First-principles data

When the (201) surface of Zr2O(PO4)2 (space group Cmce) (ending in O (out of ZrO) over 2 O, OP, Zr (out of ZrO) and O, from the bulk band edges) is calculated with r2SCAN, the ionization potential is 8.58 eV.